DFT results

interstitial H near the interface of pseudomorphic Si0.5Ge0.5 on Si(001), 4.2 Å into the Si0.5Ge0.5 from interface 1, bonded to 2 Si at charge +1, bonded to 1 Si at charge -1 | HSE06 (remark: one site in one model; shallow levels aren't counted) | charge state with minimum formation energy at the Si0.5Ge0.5 VBM: 1 e | stable charge state for the Fermi level at the Si0.5Ge0.5 conduction band minimum: -1 e
Si-centred dangling bond with mixed Si₂Ge back-bonding in HfO2/SiO2/Si0.5Ge0.5(001) strained to Si, 0.6 Å into Si0.5Ge0.5 from interface 1 (top (001) face of Si0.5Ge0.5, in contact with SiO2) | TASK (remark: one site in one model; shallow levels aren't counted) | charge state with minimum formation energy at the Si0.5Ge0.5 VBM: 0.00 e | stable charge state for the Fermi level at the Si0.5Ge0.5 conduction band minimum: -1 e